First-principles data

layered hexagonal (held flat) Al0.75Sc0.25N with Ga on 8.33% of the cation sites, clamped to the wurtzite phase's (0001) plane at 0% biaxial strain, one quasi-random Al32Sc12Ga4N48 cell / DFT-PBEsol (remark: not checked against measurements) / energy relative to the wurtzite film: 267.4 meV per formula unit
planar-constrained hexagonal h-GaN with 8.33% of the cations replaced by Y, in-plane lattice fixed to that of wurtzite (0001) at -2% biaxial strain, one Ga$_{44}$Y$_{4}$N$_{48}$ special quasirandom structure / r2SCAN+rVV10 (remark: not checked against measurements) / energy relative to the wurtzite film: 594.0 meV per formula unit
Zn-Si co-doped h-BN-like AlN (8.33% Zn, 8.33% Si of cation sites), constrained to be planar, in-plane lattice fixed to that of wurtzite (0001) at -3% biaxial strain, one Al$_{40}$Zn$_{4}$Si$_{4}$N$_{48}$ special quasirandom structure / HSE06 on r2SCAN+rVV10 geometries (remark: not checked against measurements) / energy relative to the wurtzite film: 688.5 meV per formula unit
planar-constrained hexagonal h-Al$_{0.67}$Sc$_{0.33}$N with 8.33% of the cations replaced by Ga, in-plane lattice fixed to that of wurtzite (0001) at -2% biaxial strain, one Al$_{28}$Sc$_{16}$Ga$_{4}$N$_{48}$ special quasirandom structure / DFT-PBEsol (remark: not checked against measurements) / energy relative to the wurtzite film: 349.2 meV per formula unit
layered hexagonal (held flat) GaN with Sc on 16.7% of the cation sites, clamped to the wurtzite phase's (0001) plane at 0% biaxial strain, one quasi-random Ga40Sc8N48 cell / r2SCAN+rVV10 (remark: not checked against measurements) / energy relative to the wurtzite film: 449.0 meV per formula unit
planar-constrained hexagonal h-AlN with 16.7% of the cations replaced by B, in-plane lattice fixed to that of wurtzite (0001) at +3% biaxial strain, one Al$_{40}$B$_{8}$N$_{48}$ special quasirandom structure / HSE06 on r2SCAN+rVV10 geometries (remark: not checked against measurements) / energy relative to the wurtzite film: 253.0 meV per formula unit
planar-constrained hexagonal h-AlN with 16.7% of the cations replaced by Sc, in-plane lattice fixed to that of wurtzite (0001) at +3% biaxial strain, one Al$_{40}$Sc$_{8}$N$_{48}$ special quasirandom structure / HSE06 on r2SCAN+rVV10 geometries (remark: not checked against measurements) / energy relative to the wurtzite film: 134.3 meV per formula unit
planar-constrained hexagonal h-AlN with 33.3% of the cations replaced by Sc, in-plane lattice fixed to that of wurtzite (0001) at +2% biaxial strain, one Al$_{32}$Sc$_{16}$N$_{48}$ special quasirandom structure / r2SCAN+rVV10 (remark: not checked against measurements) / energy relative to the wurtzite film: 112.4 meV per formula unit
layered hexagonal (held flat) ZnO, clamped to the wurtzite phase's (0001) plane at +2% biaxial strain / r2SCAN+rVV10 (remark: not checked against measurements) / energy relative to the wurtzite film: 150.6 meV per formula unit
planar-constrained hexagonal h-AlN with 27.1% of the cations replaced by Sc, in-plane lattice fixed to that of wurtzite (0001) at +1% biaxial strain, one Al$_{35}$Sc$_{13}$N$_{48}$ special quasirandom structure / DFT-PBEsol (remark: not checked against measurements) / energy relative to the wurtzite film: 166.8 meV per formula unit
Ca-Si co-doped h-BN-like AlN (8.33% Ca, 8.33% Si of cation sites), constrained to be planar, in-plane lattice fixed to that of wurtzite (0001) at +1% biaxial strain, one Al$_{40}$Ca$_{4}$Si$_{4}$N$_{48}$ special quasirandom structure / DFT-r2SCAN (remark: not checked against measurements) / energy relative to the wurtzite film: 398.5 meV per formula unit